First-principles data

a-SiO₂ with 1.4 free OH/nm², ligand transfer O* + BF3 → O-BF2* + F*, which hands F to a top Si atom (originally bonded to 4 O), simulation cell with a 1.45 nm² cross-section parallel to the surface by ωB97M-V//r2SCAN+rVV10 (remark: not checked against measurements; one patch of a glass that a learned potential made; the site is in a strained three-membered ring; the surface is metastable, as it has a lower form) => adsorption energy E_ads prior to reaction, with negative values for exothermic adsorption -0.52 eV, reaction energy ΔEr from the isolated reactants to the product -1.90 eV